Ti2ScKO6 (space group Pmm2) / PBE0 / calculated Eg^dir 5.624 eV